Calculations on an O atom (bonded to 1 In, 1 Ga and 1 Zn; to 2 In, 1 Ga and 1 Zn without the defect; 1.55 Å from the defect) at interstitial H (charge -1; as a hydroxyl; nearest metals Zn at 2.6 Å, In at 2.7 Å, In at 2.7 Å, In at 2.7 Å and In at 2.9 Å) in a-InGaZnO4 (cooling rate 270 K/ps) with HSE06 on r²SCAN geometries (remark: such values missed their lab check; a learned potential made the glass; it may ionize in a larger cell; metals trap two of the electrons, and in HSE06 such forms are almost never as stable as charge +1) yield a quadrupole coupling C_Q of ¹⁷O of 3.05 MHz.